Calculated properties

| Compound | Symmetry | System | Theory | Density of states within about 0.4 eV of the Fermi energy [states/eV per atom] |
|---|---|---|---|---|
| C15 ZrMo2 | - | neutral Zr antisite on the Mo site, 24-atom cell | MS-PBEl | 0.678 |
| Zr3Ti3Ge2Si | P31m | Ge-site Sb, 1 in 12 | hybrid DFT (HSE06) | 0.438 |